DFT results

crystal  space group  system  functional  remark  result
CrIr3  Pm-3m  -  r²SCAN  doubtful: the average over energy may be far from the value at the Fermi level itself, and can even change the other way  DOS near EF (about ±0.4 eV) 0.667 states/eV per atom; degree of spin polarisation around EF 36.84 %
rhombohedral HgB2SnO6  R-3, No. 148  neutral missing boron atom, 40-atom supercell, elemental reference states  MACE-MPA-0 (machine-learned potential)  -  formation energy E_f 9.52 eV
hexagonal MgCuP  P63mc, No. 186  (11-20) surface plane, 3.9 Å slab  HSE06  -  calculated bandgap energy 0.86 eV
HfZr3O8  I-42m  neutral Hf interstitial, 24-atom cell  PBEsol  -  calculated widest band gap in the vicinity of the Fermi level 1.597 eV; calculated HOMO-LUMO gap 0.482 eV
orthorhombic PbO2  Pnma, No. 62  -  HSE06  doubtful  calculated direct band gap 0.656 eV
monoclinic WMoSSe3  P21/m, No. 11  -  rev-vdW-DF2  -  harmonic mean of the directional hole effective masses 0.941 m_0
trigonal Sc2C  P-3m1, No. 164  (10-10) surface plane, 14.2 Å slab  r²SCAN  -  work function Φ 2.86 eV
hexagonal Pd2Bi  P-62m, No. 189  (10-10) surface plane, 20.0 Å slab  PBEsol  -  DOS near EF (about ±0.2 eV) 0.497 states/eV per atom
tetragonal Zn2SnSiAs4  I-42m, No. 121  -  PBEsol  -  incompressibility 68 GPa
rhombohedral Pd4In3Al  R3, No. 146  neutral palladium on the aluminum site, 32-atom supercell, elemental reference states  r2SCAN+rVV10  doubtful  formation energy E_f 1.51 eV
Cd5B3O9Cl  Cm  neutral Cd interstitial, 36-atom cell  HSE06  -  calculated widest band gap in the vicinity of the Fermi level 2.153 eV; calculated HOMO-LUMO gap 2.153 eV
Sc3ZnAl3Ge2  P-62m  (10-10) surface, 17.6 Å film  MACE-MPA-0 (machine-learned potential)  -  γ_surf 1.17 J/m²